crystal & symmetry & method & theoretical least direct gap [eV] & theoretical band gap with spin-orbit coupling [eV] & density [g/cm³] & energy above competing phases [meV/atom] \\
\hline
Li2SrSiO4 & P3121 & HSE & 6.69 & 6.48 & 3.56 & -23 \\